When an In atom (bonded to 5 O at 2.08 to 2.21 Å) in amorphous indium-gallium oxide (1:2 In:Ga) (defect-free, quenched sample 8) is calculated with r2SCAN with semicore states (remark: such values missed their lab check, which had only other elements; a learned potential made the glass), the quadrupole coupling C_Q of ¹¹⁵In is 201 MHz. We ran r2SCAN ΔSCF on r2SCAN+rVV10 geometries on a Br atom (in BrGa; bonded to Ga) of reacted GaBr3 (split into BrGa (on Cu) and 2 × Br (on Cu)) on clean Cu(111) surface (coverage 1.14 per nm²) (remark: its lab check passed, but had no case like this; other products may be lower; a charge-transfer final state, so the main line may lie higher) and found that its core-level Br 3d5/2 binding energy (from the Fermi level, calibrated to one measured line) is 68.88 eV. We ran ωB97X-D3(BJ) on W(CH₃)₆ + Zn(C₂H₅)₂ → W(C₂H₅)(CH₃)₅ + Zn(C₂H₅)(CH₃) (gas-phase ligand exchange) and found that its Zn-C distance (new bond in the second product) is 1.94 Å, its Zn-C Mayer bond order (new bond in the second product) is 1.01 and its Hirshfeld charge on the Zn in the second product is 0.48 e. When rutile TiO2 with 1 B for Ti and 1 interstitial H in 16 formula units (lowest arrangement found, stress-free, space group P1, the ideal rutile cell's axes a ≤ b, single domain at 0 K and fixed strain) is calculated with DFT (PBEsol) (remark: the same calculation in r2SCAN+rVV10 missed its lab check; the rutile cell can't hold a distortion that may lower it; the cell is polar, so this may be a frozen ferroelectric's response; undoped rutile TiO2 comes out much too soft), the lowest principal static permittivity is 133, the middle principal static permittivity is 158 and the highest principal static permittivity is 261. When Ca-doped wurtzite ZnS with Ca on 8.33% of cation sites (stress-free, one quasi-random Zn44Ca4S48 cell, lowest unconstrained path found for polarization reversal in 48 formula units) is calculated with DFT (r2SCAN) (remark: not checked against measurements), the switching barrier is 68.6 meV per formula unit. When a threefold-coordinated Ga atom with one dangling bond and three N neighbours, near the interface between SiO₂ and the polar faces of Al₀.₂₅Ga₀.₇₅N (0.6 Å into the Al0.25Ga0.75N from interface 1, the metal face, (0001), of Al0.25Ga0.75N against SiO2, total charge 0, reaction: Ga-H + H′2 → Ga-H′ + HH′) is calculated with DFT (r2SCAN) (remark: one path at one site in one model; not checked against measurements), the reaction energy (final less initial state) is 0.00 eV. We ran rev-vdW-DF2 on the reaction Al(CH3CH(CH2)CH3)3* → Al(CH3CH(CH2)CH3)2* + CH3CH(CH2)CH3* on Al-terminated θ-CuAl2(001) precovered with 7.1 Cl per nm² (1.83 nm² cell) (remark: this method missed its lab check on clean surfaces' barriers; the surface itself rearranges; the layer rearranges into a higher form than its reference, and a lower one may exist; any barrier to entering the layer is left out) and found that its energy of the transition state relative to the gas-phase reactant is -0.14 eV. We ran DFT (r2SCAN) on a free-standing (101̄1) slab, 0.78 nm thick, of tantalum disilicide in P6₂22 (20 atomic layers, both faces Si-terminated and cut 0.67 Å above the next Si layer, 300 K, current along [1-210], by projection on atomic spheres) and found that its share of the ballistic conductance (layer 1 from the top, Si) is 3.1 %, its share of the ballistic conductance (layer 2 from the top, Si) is 3.2 %, its share of the ballistic conductance (layer 3 from the top, Si) is 6.1 %, its share of the ballistic conductance (layer 4 from the top, Si) is 2.5 %, its share of the ballistic conductance (layer 5 from the top, Ta) is 15.3 % and its share of the ballistic conductance (layer 6 from the top, Ta) is 12.1 %. When Ca migration by the vacancy mechanism in Ti in P63/mmc (on Ti's site, paired with a vacancy of Ti) is calculated with optB86b-vdW on r2SCAN geometries (remark: the same calculation in r2SCAN missed its lab check on differences between solutes; a structure wasn't relaxed in its final electronic state), the activation energy of diffusion with equilibrium vacancies is 2.41 eV and the activation energy of diffusion at a fixed vacancy concentration is 0.23 eV. When Sn on In's site next to interstitial O in InGaZnO4 in P2/m (with its cations ordered, on the In site with 6 O neighbours at a mean 2.19 Å, net spin 1 μB at charge 0 and 0 μB at charge -1) is calculated with DD-r2SCAN (remark: one charge is never the lowest (negative U); it has rearranged away from the named sites; the pair isn't bound at some charges; the carrier changes its orbital on the way; one vibration describes it poorly; such barriers missed their lab check, and real ones can be far lower), the classical capture barrier from the configuration-coordinate curves (electron capture at charge 0) is 0.25 eV, the Marcus capture barrier (electron capture at charge 0) is 0.01 eV and the Marcus capture barrier (hole capture at charge -1) is 0.21 eV. When tetragonal (P42/nmc) ZrO2 with Ba on 3.12% of the cation sites and Mo on 3.12% of the cation sites (stress-free, one quasi-random Zr30BaMoO64 cell) is calculated with r2SCAN+rVV10 (remark: not checked against measurements), the shortest edge of the pseudocubic cell is 5.108 Å, the middle edge of the pseudocubic cell is 5.120 Å and the longest edge of the pseudocubic cell is 5.241 Å. When MoF₆* → MoF₅* + F* on Cl-precovered, Si-terminated Mo₃Si(110) (7.4 Cl/nm²) (1.35 nm² cell) is calculated with optB88-vdW//rev-vdW-DF2 (remark: the same calculation in rev-vdW-DF2 missed its lab check on clean surfaces' barriers; the layer rearranges into a higher form than its reference, and a lower one may exist; any barrier to entering the layer is left out), the energy of the transition state relative to the gas-phase reactant is -0.88 eV. We ran TASK on r2SCAN geometries on InP (F-43m) with Zr on 3.12% of the In sites (6.1×10²⁰ cm⁻³) (periodic array of neutral dopants, at the undoped r2SCAN+rVV10 lattice, site symmetry -42m, no spin-orbit coupling) (remark: not checked against measurements; another form is close in energy, and other methods may prefer it) and found that its mean energy of the minority-spin Zr d level in the conduction band (above the valence band edge) is 2.64 eV, its bottom of the minority-spin Zr d level in the conduction band (above the valence band edge) is 2.38 eV, its top of the minority-spin Zr d level in the conduction band (above the valence band edge) is 3.22 eV, its filling of the minority-spin Zr d level in the conduction band is 0.0 % and its share on Zr of the minority-spin Zr d level in the conduction band is 45 %. When Ir replacing Ga in monoclinic gallia (charge +1, spin 1/2, on the Ga site with 6 O at a mean 2.00 Å, about Cs symmetry, nucleus: Ir with 6 O at 1.95 to 2.04 Å, part of the defect and with the most spin) is calculated with PBEsol on HSE06 geometries (remark: transition-metal guests' couplings missed their lab check; the orbital term is left out, and may be large; the isotropic part lacks core polarization), the axial ¹⁹³Ir hyperfine coupling b (A∥ = a + 2b) is -20.2 MHz. When Ir solute in dititanium nitride in P4₂/mnm (rich limits set by the pure elements or spontaneous vacancies, ignoring other compounds) is calculated with RPBE on r2SCAN geometries (remark: the same calculation in r2SCAN missed its lab check), the equilibrium activation energy of diffusion by Ti vacancies, from its most stable site (Ti-rich) is 5.10 eV and the equilibrium activation energy of diffusion by Ti vacancies, from its most stable site (N-rich) is 3.32 eV. When an N atom (bonded to C and W) of intact adsorbed W(NtBu)2(NMe2)2 on bare β-Si3N4(0001) (coverage 0.67 per nm²) is calculated with r2SCAN ΔSCF on r2SCAN+rVV10 geometries (remark: its lab check passed, but had no case like this; the surface is metastable, as it has a lower form; partly dissociated, with a bond stretched by over 18%), the initial-state part of the N 1s shift (relative to the substrate's own line) is 1.68 eV. When (Li, P)-codoped GaN in the rocksalt structure (4.17% and 4.17% of cation sites, respectively) (stress-free, one quasi-random Ga44Li2P2N48 cell) is calculated with r2SCAN+rVV10 (remark: this method missed its lab check), the energy relative to the wurtzite phase is 818.6 meV per formula unit. When the gas–solid reaction Ir(CH₂CHCH₂)₃(g) + 3 HCHO(g) → Ir(s) + 3 CH₂CCH₂(g) + 3 CO(g) + 9/2 H₂(g), written per Ir(CH₂CHCH₂)₃ molecule is calculated with CCSD(T) with measured sublimation enthalpies, the reaction enthalpy at 298 K is 3.50 eV. When Nb replacing Ga in zinc-blende gallium(III) phosphide (net spin 1 μB at charge +1 and 2 μB at charge 0) is calculated with DD-r2SCAN (remark: such values missed their lab check), the vertical emission energy if radiative (electron capture at charge +1) is 1.73 eV, the vertical photoionization energy (electron release from charge 0) is 1.97 eV, the vertical emission energy if radiative (hole capture at charge 0) is 0.38 eV and the vertical photoionization energy (hole release from charge +1) is 0.62 eV. We ran HSE06 on r2SCAN+rVV10 geometries on layered hexagonal (held flat) AlN with Zn on 16.7% of the cation sites and Zr on 16.7% of the cation sites (clamped to the wurtzite phase's (0001) plane at +2% biaxial strain, one quasi-random Al32Zn8Zr8N48 cell) (remark: not checked against measurements) and found that its energy relative to the wurtzite film is 199.2 meV per formula unit. We ran RPBE on r2SCAN+rVV10 geometries on Sr/h-BN free-standing monolayer with a pentagon-heptagon grain boundary, tilt angle 21.8°, homoelemental N-N bonds (one Sr atom) (remark: not checked against measurements) and found that its barrier to pass through the sheet from where it lands (from above) is 4.06 eV and its barrier to pass through the sheet from where it lands (from below) is 5.11 eV. When an additional H atom in a-Ru₃₇Ta₃₇N₂₆ (in one cell, at the highest saddle of the easiest endless path, with nearby atoms Ru 1.68, Ru 1.71, Ta 1.92 Å away, without zero-point energy) is calculated with RPBE on rescaled r2SCAN geometries (remark: not checked against measurements; for H in metallic glasses such barriers are mostly above the measured ones; a learned potential made the glass), the activation energy of permeation (per atom, from H2 gas) is 0.56 eV and the activation energy of diffusion is 0.81 eV. We ran binary-encounter-Bethe (BEB) theory on G0W0 levels//ωB97X-D3(BJ) on gaseous Et2S (name: diethyl sulfide) (remark: not checked against measurements) and found that its total electron-impact ionization cross section at 10 eV is 0.329 Å², its total electron-impact ionization cross section at 12 eV is 0.920 Å², its total electron-impact ionization cross section at 15 eV is 2.59 Å², its total electron-impact ionization cross section at 20 eV is 6.31 Å², its total electron-impact ionization cross section at 30 eV is 11.6 Å² and its total electron-impact ionization cross section at 50 eV is 15.6 Å². We ran DD-r2SCAN + one-dimensional multiphonon theory with HSE06 coupling on B replacing Ga next to a missing As atom in zinc-blende gallium(III) arsenide (net spin 0 μB at charge +1 and 1 μB at charge 0, in a metastable form at charge 0) (remark: other routes probably dominate; such values missed their lab check badly, and real capture can be far faster) and found that its direct multiphonon capture cross-section at 300 K (electron capture at charge +1) is 1.8e-16 cm². We ran r2SCAN with HSE06 band edges on Cd replacing Mg in magnesium aluminum oxide spinel in Fd3̄m and found that its highest stable charge is 1 e and its lowest stable charge is 0.00 e. We ran hybrid DFT (HSE06) on tetragonal (P42/nmc) Hf0.5Zr0.5O2 with K on 6.25% of the cation sites and compensating vacancies on 4.69% of the O sites (stress-free, one quasi-random Hf15Zr15K2O61 cell) (remark: not checked against measurements; the tetragonal cell is distorted, and is tetragonal only on average) and found that its theoretical band gap (counting any defect levels) is 5.72 eV. We ran DD-r2SCAN on Ga on Si's site next to interstitial Cr in diamond cubic Si in Fd-3m (net spin 4 μB at charge +1 and 5 μB at charge 0) (remark: such values missed their lab check) and found that its relaxation energy (charge +1, from the geometry of charge 0) is 0.06 eV, its Huang Rhys factor (charge +1, from the geometry of charge 0) is 2.9, its effective phonon energy (charge +1, along the +1/0 configuration coordinate) is 20 meV, its relaxation energy (charge 0, from the geometry of charge +1) is 0.07 eV, its Huang Rhys factor (charge 0, from the geometry of charge +1) is 3.2 and its effective phonon energy (charge 0, along the +1/0 configuration coordinate) is 21 meV. When B3-type AlN with cation-site occupancies of 25% Mg and 25% Ge (stress-free, one quasi-random Al24Mg12Ge12N48 cell) is calculated with r2SCAN+rVV10, the volume per cation site is 22.13 Å³. When Na replacing Cd in cubic cadmium(II) telluride (charge -1, atom: Cd with 4 Te at 2.79 to 2.86 Å, 4.7 Å from the defect) is calculated with HSE06 ΔSCF on r2SCAN geometries (remark: such values missed their lab check, which had only other elements), the core-level Cd 3d binding-energy shift (relative to the perfect crystal) is -0.31 eV. When randomly distributed Si vacancies in dicobalt silicide in Pnma (3.1 per 100 lattice sites, or 9% of the Si sites, begun with parallel moments, atoms at rest, averaged over directions) is calculated with PBEsol + Kubo-Greenwood (remark: may be somewhat high, as the method gives the perfect crystal a resistivity too; unreliable and perhaps mostly an artifact, as the method gives even the perfect crystal a sizable resistivity; the host has few or slow carriers, so it may be off severalfold; any ferromagnetism of this host is weak, and may not be real), the residual resistivity of one spin channel alone (spin parallel to the starting moments) is 130 μΩ cm and the residual resistivity of one spin channel alone (spin antiparallel to the starting moments) is 280 μΩ cm. When an O atom (bonded to 1 In, 1 Ga and 1 Zn; 2.92 Å from the defect) at interstitial H (charge +1; as a hydroxyl; nearest metals Zn at 2.3 Å, Ga at 2.6 Å, Ga at 2.7 Å, In at 2.9 Å and Zn at 2.9 Å) in amorphous In-Ga-Zn oxide (In:Ga:Zn = 1:1:4) is calculated with HSE06 on r2SCAN geometries (remark: such values missed their lab check; a learned potential made the glass), the quadrupole coupling C_Q of ¹⁷O is 4.73 MHz. We ran r2SCAN+rVV10 on the band of the Hf-O stretch of OH bonded to Hf (mixed with the motion of the slab's own bonds; the highest in wavenumber of 3 such; one mode per cell) at the reacting site before the step Hf-O-H* + TiCl4 → Hf-O-TiCl3* + HCl (earlier: HfCl4 binds at O-H and loses Cl as HCl, then H2O replaces the grafted group's Cl with OH, releasing HCl (three times)) on α-cristobalite SiO2(101) with 4.9 single silanols per nm² (1.6 nm² cell) (remark: such values missed their lab check in r2SCAN+rVV10; less sure, as it couples to atoms that were held) and found that its harmonic wavenumber is 702 cm-1 and its harmonic wavenumber with D in place of H is 679 cm-1.